Computed values

formula	space group	system	functional	remark	result	experiment
orthorhombic VCu₃	Pmmn, #59	-	PBEsol+SOC	doubtful: it includes the strain energy of another functional's geometry	total-energy difference E − E_Fm-3m -9.50 meV atom⁻¹	-
hexagonal Pd₂Cu₃In₃	P-62m, #189	-	r2SCAN meta-GGA	-	mass density 9.304 g/cm³; average distance from each atom to its closest neighbor 2.650 angstrom; a 6.831 angstrom; cell parameter along the c axis 3.303 angstrom; average distance from the Cu site to its 12 nearest neighbors 2.900 angstrom	-
cubic Fe₃O₄	-	+2% uniaxial strain along [110], other dimensions held	r2SCAN meta-GGA	-	N(E) within ~0.4 eV of E_F 0.425 states/eV per atom; spin polarization P close to the Fermi level -65.66 %; maximum local spin moment 3.843 μB; strain energy E_s 0.055 meV atom⁻¹; axial stress under uniaxial loading (tensile positive) 4.083 GPa	unstrained Fe3O4 (Fd-3m): ordered moment = 4 μB (powder, for Fe, 298 K, A (tetrahedral) site, room temperature uncertain)
tetragonal MnGe₂SeTe₂	I4/mmm, #139	-	SOGGA11	not the ground state	magnetic moment 0.83 μ_B/atom	-